Computed values

We ran PET-OMat-S (machine-learned potential) on Ge2Mo3Si4 (C2/m, no. 12) (remark: without LO-TO splitting) and found that its highest zone-center phonon is 396 cm-1. When the (11-20) surface of Mo2Nb3Ta (P-3m1, no. 164) (t_film = 9.1 Å) is calculated with GGA-PBEsol (remark: doubtful), the density of states within about 0.2 eV of the Fermi level is 0.991 states/eV per atom. When a free-standing 2D crystal of Mo2NbS8W (Cm, no. 8) (1 layer thick) is calculated with PBE+D3(BJ), the work function is 5.85 eV. We ran LDA on a sheet of HfSeS (P3m1) (3 layers) and found that its electron affinity is 5.46 eV.